Calculations on MgZn<sub>3</sub>Cd<sub>6</sub>In<sub>6</sub> intermetallic [P1] with PET-OMat-S (machine-learned potential) (remark: doubtful: the cell and its end members may not have kept one structure) yield an energy of mixing from Mg2Cd3In3 and Zn2Cd3In3 in the Cm structure of 1.956 meV/atom.